Computed values

Compound & Space group & Functional & Remark & E$_{form}$ [eV/atom] \\
\hline
PbSn$_2$O$_6$ & Cm, No. 8 & r²SCAN & - & -1.5 \\
Al$_4$Se$_3$S$_3$ & P1, No. 1 & HSE06 & - & -1.1 \\
In$_2$Sb$_2$TeSe$_5$ & Pm, No. 6 & HSE06+D3(BJ) & - & -0.4 \\
elpasolite GaKCs$_2$F$_6$ & - & r²SCAN & - & -3.1 \\
TlCs$_4$Cl$_5$ & I4, No. 79 & LDA & doubtful: it includes the strain energy of another functional's geometry & -1.9 \\
FeGaSn & F-43m & r²SCAN & not the ground state; doubtful & 0.4 \\
NaIrS2 & P3m1 & r²SCAN & - & -0.8 \\
SnPb$_2$S$_2$Se & P3m1, No. 156 & r²SCAN & - & -0.6 \\
infinite-layer SrCuO2 & P4/mmm & GGA-PBEsol & - & -1.8 \\
Zn$_5$LaP & P4/mmm, No. 123 & GGA-PBEsol & - & 0.0 \\
Ir$_4$As$_4$TeSe$_3$ & R3, No. 146 & HSE06 & - & -0.7 \\
Mg$_2$HgS$_2$Se & R3m, No. 160 & LDA & - & -1.0 \\
PoSe$_2$ & C2/m, No. 12 & optB86b-vdW & doubtful: it relaxed to a cell whose proportions differ from the given one's by over 8% & -0.1 \\
Cr2TiNbHf2N6 & C2 & LAK & doubtful: it includes the strain energy of another functional's geometry & -1.3 \\
CdBa$_2$B$_2$O$_6$ & C2/m, No. 12 & SCAN+rVV10 & - & -2.8 \\
Cu$_2$Si$_2$S$_3$O$_3$ & Pmm2, No. 25 & TM & doubtful: it includes the strain energy of another functional's geometry & -1.0 \\
NbHfC & R3m, No. 160 & PET-OMAD-S (machine-learned potential) & - & -0.6 \\
GaAlRbCsS$_4$ & C2, No. 5 & optB88-vdW & - & -1.5 \\
Sn$_2$Pd$_3$S$_2$ & R$\bar{3}$m, No. 166 & SG4 & - & -0.5 \\
Ca$_2$N$_2$H & C2/c, No. 15 & GGA-PBEsol & - & -0.7 \\
YAl2GaN4 & Pm & SevenNet-0 (machine-learned potential) & - & -1.1 \\
Au$_2$TaMg & Pmmm, No. 47 & GGA-PBEsol & - & -0.3 \\
ZnCa$_3$N$_2$O & P4/mmm, No. 123 & WC & - & -1.4 \\
Ca$_3$BaO$_4$ & P6$_3$/mmc, No. 194 & GGA-PBEsol & - & -2.7 \\
Ti$_2$ZrS$_2$Se$_4$ & P3m1, No. 156 & HSE06+D3(BJ) & - & -1.5 \\
Ir$_2$NiTa & I$\bar{4}$m2, No. 119 & HSE06 & - & -0.5 \\
Ti$_2$CN$_4$ & P$\bar{3}$m1, No. 164 & GGA-PBEsol & - & -1.0 \\
NiCo$_4$ & I4/m, No. 87 & GGA-PBEsol & - & 0.0 \\
PdSrF$_6$ & Fm$\bar{3}$m, No. 225 & r²SCAN+D3(BJ) & - & -2.5 \\
ordered ZrS$_{0.5}$Se$_{0.5}$Te & No. 156 & r²SCAN+D3(BJ) & - & -1.2 \\
V$_3$HfC$_2$N$_2$ & Pmmm, No. 47 & PET-MAD-S 1.6 (machine-learned potential) & - & -1.0 \\
potassium rubidium iridium hydride K$_{2}$RbIrH$_{6}$ & Fm-3m & GGA-PBEsol & - & -0.4 \\